{"compound": "Cd3HgTe4", "space_group": "Pm", "system": "point defect V_{Hg}^{0}, 32-atom supercell, elemental reference states", "method": "PET-OMat-S+D3(BJ) (machine-learned potential)", "formation enthalpy [eV]": 1.50}
{"compound": "Al3PAsSb", "space_group": "P3m1", "system": "point defect V_{Al}^{0} (next to 3 P and 1 Sb), 24-atom supercell, elemental reference states", "method": "PET-OMat-S (machine-learned potential)", "formation enthalpy [eV]": 3.44}
{"compound": "WMo2Si6", "space_group": "C222", "system": "point defect V_{W}^{0}, 36-atom supercell, elemental reference states", "method": "GGA-PBEsol", "formation enthalpy [eV]": 2.68}
{"compound": "4H-SiC", "space_group": "P63mc", "system": "neutral C vacancy (site 2 of 2), 32-atom cell, Si-rich", "method": "PET-MAD-S 1.6 (machine-learned potential)", "formation enthalpy [eV]": 3.81}
{"compound": "Sc2In2AlN5", "space_group": "R3m", "system": "point defect H_{i}^{0}, 40-atom supercell, elemental reference states", "method": "GGA-PBEsol", "formation enthalpy [eV]": 1.89}
{"compound": "TiTaNbC3", "space_group": "P3m1", "system": "neutral Nb-on-Ti antisite, 24-atom cell, from the pure elements", "method": "MS2", "remark": "doubtful: it includes the strain energy of another functional's geometry", "formation enthalpy [eV]": 0.94}
{"compound": "AuSn2", "space_group": "Pbca", "system": "point defect Sn_{Au}^{0}, Sn-rich limit, 24-atom supercell", "method": "GGA-PBEsol", "formation enthalpy [eV]": 0.56}
{"compound": "GeSi2O6", "space_group": "C2", "system": "neutral O vacancy (site 2 of 3), 36-atom cell, from the pure elements", "method": "GGA-PBE", "formation enthalpy [eV]": 3.99}
{"compound": "tetragonal YC2", "space_group": "I4/mmm", "system": "neutral Y vacancy, 24-atom cell, C-rich", "method": "PET-MAD-S 1.6 (machine-learned potential)", "formation enthalpy [eV]": 3.85}
{"compound": "MnBi2Te4", "space_group": "R-3m", "system": "neutral Te-on-Mn antisite, 28-atom cell, from the pure elements", "method": "PBE+D3(BJ)", "formation enthalpy [eV]": 1.14}
{"compound": "Sb2SSeI2", "space_group": "Pmn21", "system": "point defect Sb_{S}^{0}, 24-atom supercell, elemental reference states", "method": "MACE-MPA-0+D3(BJ) (machine-learned potential)", "formation enthalpy [eV]": 1.33}
{"compound": "ScAlN2", "space_group": "P4/mmm", "system": "point defect V_{Sc}^{0}, 32-atom supercell, elemental reference states", "method": "GGA-PBEsol", "formation enthalpy [eV]": 9.26}
{"compound": "Si3GeSn2", "space_group": "P3m1", "system": "point defect V_{Sn}^{0} (site 2 of 2), 24-atom supercell, elemental reference states", "method": "DFT-LDA", "remark": "doubtful: it includes the strain energy of another functional's geometry", "formation enthalpy [eV]": 0.55}
{"compound": "MgCdZnO3", "space_group": "Cm", "system": "point defect H_{i}^{0}, 36-atom supercell, elemental reference states", "method": "DFT-LDA", "remark": "doubtful: it includes the strain energy of another functional's geometry", "formation enthalpy [eV]": 0.29}
{"compound": "hcp Y", "space_group": "P63/mmc", "system": "point defect Y_{i}^{0}, 36-atom supercell, elemental reference states", "method": "PET-OMat-S (machine-learned potential)", "formation enthalpy [eV]": 2.58}
{"compound": "Mg5ZnO6", "space_group": "P-6m2", "system": "point defect V_{O}^{0} (site 2 of 4), 36-atom supercell, elemental reference states", "method": "GGA-PBE", "formation enthalpy [eV]": 6.28}
{"compound": "Hf4CN3", "space_group": "I4/mmm", "system": "point defect C_{i}^{0}, 32-atom supercell, elemental reference states", "method": "r2SCAN meta-GGA", "formation enthalpy [eV]": 4.63}
{"compound": "HfZrS4", "space_group": "P-3m1", "system": "point defect V_{S}^{0} (site 4 of 4), 36-atom supercell, elemental reference states", "method": "PBE+D3(BJ)", "formation enthalpy [eV]": 4.09}
{"compound": "MgAg", "space_group": "R-3m", "system": "point defect C_{i}^{0}, Mg-rich limit, 32-atom supercell", "method": "GGA-PBE", "remark": "doubtful: it includes the strain energy of another functional's geometry", "formation enthalpy [eV]": 2.64}
{"compound": "Zn5S3SeTe", "space_group": "Cm", "system": "neutral Se-on-S antisite (site 3 of 3), 30-atom cell, from the pure elements", "method": "SevenNet-l3i5 (machine-learned potential)", "formation enthalpy [eV]": 0.11}
{"compound": "Al4Se3S", "space_group": "Cm", "system": "point defect S_{i}^{0}, 32-atom supercell, elemental reference states", "method": "r2SCAN+D3(BJ)", "formation enthalpy [eV]": -1.21}
{"compound": "Al3GaO6", "space_group": "Cm", "system": "point defect V_{Al}^{0} (site 2 of 3), 30-atom supercell, elemental reference states", "method": "r2SCAN+D3(BJ)-ATM", "remark": "doubtful: it includes the strain energy of another functional's geometry", "formation enthalpy [eV]": 12.84}
{"compound": "SnSi11", "space_group": "R3", "system": "point defect H_{i}^{0}, Si-rich limit, 24-atom supercell", "method": "DFT-LDA", "formation enthalpy [eV]": 1.15}
{"compound": "Co3NiSi8", "space_group": "Cmmm", "system": "point defect Ni_{Si}^{0} (next to 2 Co and 2 Ni), 24-atom supercell, elemental reference states", "method": "SevenNet-l3i5 (machine-learned potential)", "formation enthalpy [eV]": 0.58}